tetragonal RuPtAl2 in P4/mmm / GGA-PBEsol / c13 162.7 GPa / c33 311.7 GPa / c44 122.3 GPa / direction-averaged Drude plasma frequency 4.837 eV / ab-plane unscreened plasma frequency 4.724 eV / Drude ħω_p (c-axis component) 5.056 eV
tetragonal Hf2Ge in I4/mcm / TASK / DOS near E_F (about ±0.2 eV) 0.276 states/eV per atom